DFT results

Task: estimate the optB88-vdW//r²SCAN+rVV10 result for the reaction AlEt3 → AlEt2* + Et* (AlEt3 = triethylaluminium) at a full inhibitor layer of aniline (bound by aniline → C6H6N* + ½ H2; 2.7 per nm²) on clean (110) surface of tungsten (supercell area of 1.48 nm²) (remark: not checked against measurements; an unconfirmed saddle).
Answer: transition-state level, with the zero of energy at the separated reactants 1.16 eV, surface reaction barrier starting from the adsorbed state 2.53 eV and ΔE_TS, inhibited minus uninhibited surface, each at its best site 3.31 eV

Q: What does transition-state theory on r²SCAN+rVV10 give for the reaction [C6H6N]* + Hf(OiPr)4 → OiPr* + [C6H6N]Hf(OiPr)3 (Hf(OiPr)4 = tetraisopropoxohafnium) at a full inhibitor layer of aniline (bound by aniline + OH* → C6H6N* + H2O; 4.2 per nm²), less one molecule per cell, on amorphous HfO2 with 6.7 OH per nm² (1.19 nm² cell, gas at 10 Pa) (remark: not checked against measurements; in the adsorbed product the ligand only bridges to the surface; one patch of a glass that a learned potential made; the separated products may be too high; with estimated vibrations)?
A: The Arrhenius-form activation energy for release of the gaseous product from the surface at 250 °C is 1.08 eV, the log10 A (s⁻¹) for desorption of the gaseous product at 250 °C is 22.0 and the log10 of the desorption rate constant of the gaseous product in s⁻¹ at 250 °C is 11.6.

Q: What does transition-state theory on optB88-vdW//r²SCAN+rVV10 give for the reaction [C7H17NO2Si]H* + Ru(EtCp)2 → [C7H17NO2Si]Ru(EtCp)* + EtCpH (Ru(EtCp)2 = bis(ethylcyclopentadienyl)ruthenium) at a full inhibitor layer of (3-aminopropyl)triethoxysilane (bound by APTES + H* → SiC7H18NO2* + C2H6O; 1.4 per nm²), less one molecule per cell, on amorphous SiO2 with 4.1 OH per nm² (1.45 nm² cell, gas at 10 Pa) (remark: not checked against measurements; an unconfirmed saddle; one patch of a glass that a learned potential made; other bonds change too; the separated products may be too high; the slab has a lower form; with estimated vibrations)?
A: The log10 of the site-normalized net reaction rate in s⁻¹ at 250 °C, with competing channels neglected is -18.0 and the log10 of the site-normalized net reaction rate in s⁻¹ at 350 °C, with competing channels neglected is -15.4.

Task: estimate the transition-state theory on r²SCAN+rVV10 result for MoO2Cl2 adsorbed on a full inhibitor layer of 1-octanethiol (bound by OctSH → C8H17S* + ½ H2; 5.6 per nm²) on bare TiN(100) surface (supercell area 1.78 nm², p_gas = 10 Pa) (remark: not checked against measurements; its electronic state is in doubt; with estimated vibrations).
Answer: log10 of the equilibrium fractional coverage of the molecular (non-dissociated) precursor state at 400 °C, ignoring its reactions -10.8